Simulation summary

With GW (G0W0@r2SCAN), we obtain for Ba₆ZrS₈ (Fm3̄m, No. 225) (start: r²SCAN) a theoretical band gap of 3.83 eV.
With r2SCAN meta-GGA, we obtain for ScWB₄ (Immm, No. 71) a formation energy of -0.67 eV per atom.